First-principles data

compound & case & method & quadrupole coupling eQVzz/h of ¹¹⁵In [MHz] & net spin on the atom (in its Voronoi cell) [electrons] \\
\hline
bixbyite In$_{2}$O$_{3}$ & O$_\text{i}$ defect, charge +1, spin 1/2, about C1 symmetry, nucleus: In with 6 O at 2.08 to 2.26 Å, 2.18 Å from the atom with the most spin & PBEsol on HSE06 geometries & 204 & -0.002 \\